compound & symmetry & theory & remark & result & measured \\
\hline
LiFeTiO₄ (lithium iron titanium oxide) & Pnma, No. 62 & r2SCAN+U & - & maximum atomic magnetic moment μ_max 3.97 μ_B; magnetization 0.00 T; energy gain of the FM state over the most stable alternative spin configuration -103 meV per magnetic atom & LiFeTiO4 (spinel, Fd-3m): saturation moment per atom 0.011 μB (not the sample quenched from 1000 C) \\
Gd₃Si₂O₈Br & Ima2, No. 46 & r2SCAN & - & maximum atomic magnetic moment μ_max 6.88 μ_B; magnetization 0.00 T; energy gain of the FM state over the most stable alternative spin configuration -2 meV per magnetic atom & - \\
Ba3CrO5 & I4/mcm & r2SCAN+U & - & maximum atomic magnetic moment μ_max 1.49 μ_B; magnetization 0.00 T; energy gain of the FM state over the most stable alternative spin configuration -1 meV per magnetic atom & - \\
BiCu₃₁O₄₈ (bismuth copper oxide) & R3, No. 146 & r2SCAN+U & the magnetic order is undecided & maximum atomic magnetic moment μ_max 0.89 μ_B; magnetization 0.00 T; magnitude of the spin polarisation of the Fermi-level density of states 99 %; energy gain of the FM state over the most stable alternative spin configuration -49 meV per magnetic atom & - \\
GdBiV₅O₁₄(PO₄) & P1, No. 1 & r2SCAN & the magnetic order is undecided & maximum atomic magnetic moment μ_max 6.90 μ_B; magnetization 0.21 T; energy gain of the FM state over the most stable alternative spin configuration 0.0 meV per magnetic atom & - \\
Mn₅FeCr₆N₁₂ (manganese iron chromium nitride) & P4mm, No. 99 & r2SCAN & - & maximum atomic magnetic moment μ_max 3.33 μ_B; magnetization 0.00 T; magnitude of the spin polarisation of the Fermi-level density of states 0.00 %; energy gain of the FM state over the most stable alternative spin configuration -128 meV per magnetic atom & - \\
CoCuAl₂ intermetallic & Fm3̄m, No. 225 & r2SCAN & - & maximum atomic magnetic moment μ_max 0.94 μ_B; magnetization 0.00 T; magnitude of the spin polarisation of the Fermi-level density of states 0.00 %; energy gain of the FM state over the most stable alternative spin configuration -44 meV per magnetic atom & - \\
Rb₄Fe₁₆GeTe₁₉ & C2, No. 5 & r2SCAN & - & maximum atomic magnetic moment μ_max 3.26 μ_B; magnetization 0.00 T; energy gain of the FM state over the most stable alternative spin configuration -161 meV per magnetic atom & - \\
Eu₃PtCl₃ (europium platinum chloride) & I4₁32, No. 214 & r2SCAN+rVV10 & - & maximum atomic magnetic moment μ_max 6.85 μ_B; magnetization 1.27 T; magnitude of the spin polarisation of the Fermi-level density of states 100 %; energy gain of the FM state over the most stable alternative spin configuration 36 meV per magnetic atom & - \\
ZrVGe & P4/nmm & r2SCAN & - & maximum atomic magnetic moment μ_max 0.94 μ_B; magnetization 0.00 T; magnitude of the spin polarisation of the Fermi-level density of states 0.00 %; energy gain of the FM state over the most stable alternative spin configuration -12.3 meV per magnetic atom & - \\
MnSn2S2Cl2 & C2/m & r2SCAN+rVV10 & - & maximum atomic magnetic moment μ_max 4.30 μ_B; magnetization 0.00 T; energy gain of the FM state over the most stable alternative spin configuration -13 meV per magnetic atom & - \\
HfVTe4 & P2/m & r2SCAN+rVV10 & - & maximum atomic magnetic moment μ_max 1.78 μ_B; magnetization 0.10 T; magnitude of the spin polarisation of the Fermi-level density of states 43 %; energy gain of the FM state over the most stable alternative spin configuration 20 meV per magnetic atom & - \\
BaRuO4 & Pnma & r2SCAN & - & maximum atomic magnetic moment μ_max 0.79 μ_B; magnetization 0.00 T; energy gain of the FM state over the most stable alternative spin configuration -12 meV per magnetic atom & - \\
Mn2Pt5Cd3 & P4/mmm & r2SCAN & - & maximum atomic magnetic moment μ_max 4.02 μ_B; magnetization 0.00 T; magnitude of the spin polarisation of the Fermi-level density of states 0.00 %; energy gain of the FM state over the most stable alternative spin configuration -118 meV per magnetic atom & - \\
Ni₈Al₂O₁₁ (nickel aluminum oxide) & P3̄m1, No. 164 & r2SCAN+U & - & maximum atomic magnetic moment μ_max 1.68 μ_B; magnetization 0.00 T; energy gain of the FM state over the most stable alternative spin configuration -95.1 meV per magnetic atom & - \\
1T-vanadium diselenide & - & r2SCAN+rVV10 & - & maximum atomic magnetic moment μ_max 1.24 μ_B; magnetization 0.21 T; magnitude of the spin polarisation of the Fermi-level density of states 79 %; energy gain of the FM state over the most stable alternative spin configuration 4 meV per magnetic atom & - \\
NaGdCd10O8S4 & P1 & r2SCAN & the magnetic order is undecided & maximum atomic magnetic moment μ_max 6.82 μ_B; magnetization 0.18 T; energy gain of the FM state over the most stable alternative spin configuration 0.0 meV per magnetic atom & - \\
NbFeSi₂ (niobium iron silicide) & Pbam, No. 55 & r2SCAN & - & maximum atomic magnetic moment μ_max 1.41 μ_B; magnetization 0.00 T; magnitude of the spin polarisation of the Fermi-level density of states 0.00 %; energy gain of the FM state over the most stable alternative spin configuration -13 meV per magnetic atom & - \\
Hf₂₉TiO₃₂N₁₈ & Cm, No. 8 & r2SCAN & the magnetic order is undecided & maximum atomic magnetic moment μ_max 1.19 μ_B & - \\
MnPd₂ intermetallic & Pnma, No. 62 & r2SCAN & - & maximum atomic magnetic moment μ_max 4.16 μ_B; magnetization 0.00 T; magnitude of the spin polarisation of the Fermi-level density of states 0.00 %; energy gain of the FM state over the most stable alternative spin configuration -88 meV per magnetic atom & ordered moment 4 μB (orthorhombic, powder, for Mn, sample with 32 at% Mn, neutron diffraction) \\
Mn3FeSb4 & P-3m1 & r2SCAN & - & maximum atomic magnetic moment μ_max 3.92 μ_B; magnetization 0.97 T; magnitude of the spin polarisation of the Fermi-level density of states 40 %; energy gain of the FM state over the most stable alternative spin configuration 47 meV per magnetic atom & - \\
Ti₅B₂O₃ & Cmmm, No. 65 & r2SCAN & - & maximum atomic magnetic moment μ_max 0.78 μ_B; magnetization 0.00 T; magnitude of the spin polarisation of the Fermi-level density of states 0.00 %; energy gain of the FM state over the most stable alternative spin configuration -114 meV per magnetic atom & - \\
ZrMnNi4 & F-43m & r2SCAN & - & maximum atomic magnetic moment μ_max 3.98 μ_B; magnetization 0.78 T; magnitude of the spin polarisation of the Fermi-level density of states 44 %; energy gain of the FM state over the most stable alternative spin configuration 80 meV per magnetic atom & - \\
VAlB₄ (vanadium aluminum boride) & Immm, No. 71 & r2SCAN & - & maximum atomic magnetic moment μ_max 0.88 μ_B; magnetization 0.00 T; magnitude of the spin polarisation of the Fermi-level density of states 0.00 %; energy gain of the FM state over the most stable alternative spin configuration -40 meV per magnetic atom & - \\